Calculated properties

Compound	Space group	System	Method	Remark	Result
trigonal Ga₃Sr₃SbSi₂O₁₄	P321, trigonal	electrons	r²SCAN + spin-orbit coupling	-	S at carrier concentration 1e+18 cm⁻³ and T = 300 K -388 uV/K; S at carrier concentration 1e+19 cm⁻³ and T = 300 K -199 uV/K; S at carrier concentration 1e+20 cm⁻³ and T = 300 K -62 uV/K
Cd4TeSe3	P-43m	holes	r²SCAN + spin-orbit coupling	The undoped crystal's own electrons and holes change the coefficient by 10 μV/K or more up to 10¹⁸ per cm³ at 900 K, and the second set's often at heavier doping and lower temperature too. Those values hang on the gap, and on giving electrons and holes the same relaxation time. r2SCAN usually makes a gap too narrow. HSE06 gives these bands a gap of 1.21 eV	S at carrier concentration 1e+18 cm⁻³ and T = 300 K 498 uV/K; S at carrier concentration 1e+19 cm⁻³ and T = 300 K 303 uV/K; S at carrier concentration 1e+20 cm⁻³ and T = 300 K 130 uV/K; S at carrier concentration 1e+21 cm⁻³ and T = 300 K 41 uV/K
C18H24CdN10O6	P-1	electrons	HSE06 + spin-orbit coupling	The electrons are so heavy that they may hop rather than move in bands, which the calculation assumes	S at carrier concentration 1e+18 cm⁻³ and T = 300 K -741 uV/K; S at carrier concentration 1e+19 cm⁻³ and T = 300 K -543 uV/K; S at carrier concentration 1e+20 cm⁻³ and T = 300 K -344 uV/K; S at carrier concentration 1e+21 cm⁻³ and T = 300 K -144 uV/K
tetragonal ZnCa₄O₅	I4, tetragonal	holes	r²SCAN + spin-orbit coupling	-	S at carrier concentration 1e+18 cm⁻³ and T = 300 K 789 uV/K; S at carrier concentration 1e+19 cm⁻³ and T = 300 K 590 uV/K; S at carrier concentration 1e+20 cm⁻³ and T = 300 K 392 uV/K; S at carrier concentration 1e+21 cm⁻³ and T = 300 K 192 uV/K